* Li2IrSi3 (P63/mmc), (10-10) surface, 12.9 Å film: HSE12 density of states within about 0.2 eV of the Fermi energy 0.148 states/eV per atom
* (10-11)-oriented intermetallic Ag₂Cu₃ surface (R-3m), 7.0 Å thick film: vdW-DF-cx (remark: doubtful) density of states within about 0.2 eV of the Fermi energy 0.297 states/eV per atom
* manganese silver sulfide MnAg₃S₄ (I-42m), (100) facet, 8.4 Å thick film: DFT-PBEsol density of states within about 0.2 eV of the Fermi energy 0.296 states/eV per atom, spin polarization near EF 94.40 %, maximum spin magnetic moment on a single atom 2.648 μB
* PdNi4 (I4/mmm), (100) surface, 8.9 Å film: DFT-r2SCAN density of states within about 0.2 eV of the Fermi energy 0.928 states/eV per atom, spin polarization near EF -66.81 %, maximum spin magnetic moment on a single atom 1.034 μB